With rev-vdW-DF2, we obtain for cyclo[CH(O)CH₂CH₂CHCHCH₂CH₂CH](ads) on Ir(111) (remark: some starts fell apart, so it may be short-lived) a d(O_ads–Ir_surf), shortest of 2.00 angstrom, a d(C_ads–Ir_surf), shortest of 2.10 angstrom, an adsorbate O–C bond length of 1.42 angstrom, a largest C-C bond length inside the adsorbate of 1.54 angstrom and an adsorbate C–H bond length of 1.17 angstrom.